- WSSe (Pm), +1.5% uniaxial deformation along [001]: r²SCAN+D3(BJ) reciprocal of the direction-averaged inverse hole effective mass 0.780 m0
- NaLiMgZrSe4 (P2/m), -1% uniaxial deformation along [100]: AK13 reciprocal of the direction-averaged inverse hole effective mass 0.629 m0